{"formula": "tetragonal MgCd4Te5", "sg": "I-4m2", "xc": "DD-RSH-CAM with spin-orbit coupling", "theoretical Eg [eV]": 2.02}